First-principles data

Q: What does PBEsol give for ordered Mg0.5Cd0.25Zn0.25Te (P-4m2, No. 115)?
A: The electron effective mass is 0.12 m0.